Within DFT (LDA), the Ge_{Pb} defect in SiPb in P63mc, No. 186 (1 of 18 replaced) is found to have a ΔE_sub of -0.45 eV. Within MACE-MPA-0 (machine-learned potential), the Zn_{Au} defect in PdAu in R-3m, No. 166 (1 of 16 replaced) is found to have a ΔE_sub of -1.03 eV. Within DFT-PBEsol, the B_{Si} defect in GeSiO4 in Cmmm, No. 65 (1 of 4 replaced) (remark: doubtful) is found to have a ΔE_sub of 5.25 eV. The Si_{Al} defect in Ga3AlAs4 in P3m1, No. 156 (1 of 4 replaced) was studied in RPBE (remark: doubtful: it includes the strain energy of another functional's geometry), where its ΔE_sub equals 1.68 eV. The Sb_{Si} defect (site 2 of 4) in Ir2PtNiSi4 in Pm, No. 6 (1 of 16 replaced) was studied in DFT-r2SCAN, where its ΔE_sub equals 1.69 eV. Within DFT-PBEsol, Pd substituting for Rh in Li4RhH4 in I4/m (1 in 4) is found to have a ΔE_sub of 0.31 eV. Within MACE-MPA-0 (machine-learned potential), the Nb_{Zr} defect in B1 ZrN (1 of 16 replaced) is found to have a ΔE_sub of 1.48 eV. Within PET-MAD-S 1.6 (machine-learned potential), the Se_{P} defect in LaIrP in I41md, No. 109 (1 of 10 replaced) is found to have a ΔE_sub of 0.26 eV. Within MACE-MPA-0+D3(BJ) (machine-learned potential), the Br_{S} defect (next to 3 Ti) in ZrTiS2Se2 in P3m1, No. 156 (1 of 8 replaced) is found to have a ΔE_sub of -0.27 eV. The Ga_{Al} defect (3-fold site) in Al2NP in P3m1, No. 156 (1 of 18 replaced) was studied in DFT-PBE, where its ΔE_sub equals 1.19 eV. Within DFT-PBE, Au substituting for Pt in Ir7Pt in P-1 (1 in 4) is found to have a ΔE_sub of 1.06 eV. The Ga_{Si} defect in CaSnSiO5 in C2/c, No. 15 (1 of 4 replaced) was studied in DFT-PBEsol, where its ΔE_sub equals 5.48 eV.